Simulation summary

Task: estimate the DFT (r2SCAN) result for Ag2HgSF2 [Cmcm].
Answer: EFG V_zz (Ag) -16.0 ×10²¹ V/m², EFG asymmetry (Ag) 0.90, EFG V_zz (S) -4.45 ×10²¹ V/m², EFG asymmetry (S) 0.46, S NQCC (absolute value) 7.46 MHz and S NQR frequency ν_NQR (highest line) 3.86 MHz